BaNi₂P₂ [I4/mmm, tetragonal], at 3 GPa | AM05 | volume: 17.1 Å3/atom
Mo₂Al [I4/mmm, tetragonal] | TPSS | volume: 15.4 Å3/atom
zinc-blende ZnSe [F-43m] | PBEsol | ΔEf: -0.66 eV per atom; vs experiment: formation enthalpy -163 kJ/mol (298 K)
Mg₂CdIr₉ [Imm2, orthorhombic] | r²SCAN | volume: 14.6 Å3/atom
ZnAs₂ [Pna2₁, orthorhombic] | HSE06 | softest optical mode frequency at q = 0 (negative if unstable): 57.46 cm-1
perovskite GdScO₃, -3% uniaxial strain along [001], other dimensions held | HSE06 | net magnetic moment μ: 1.40 μB/atom
MgCd2O3 [P-3m1] | N12 | calculated electronic band gap: 0.84 eV
K₃HCl₂ [P3̄m1, trigonal], on the lattice of Rb3HCl2 | GAM | static k value: 11.1
SiGe₅P₆ [Cm, monoclinic] | rVV10 | volume: 22.4 Å3/atom
Nb₅Mo₃ [P4/mmm, tetragonal], at 1.5 GPa | PBEsol (remark: without LO-TO splitting) | highest phonon wavenumber at q = 0 (without LO–TO splitting): 258 cm-1
CaLaNi₂Si₄ [Amm2, orthorhombic], +3% biaxial strain in the (100) plane | TM | calculated electronic band gap: 0.00 eV
Pt₂Si₂S₃O₃ [Cm, monoclinic] | rVV10 | bulk elastic modulus: 37 GPa